With DFT (PBE), we obtain for PbPt₆Sb in P4/mmm, No. 123 ([110] axis strained uniaxially by +0.75%) a cell volume per atom of 17.3 Å³ per atom.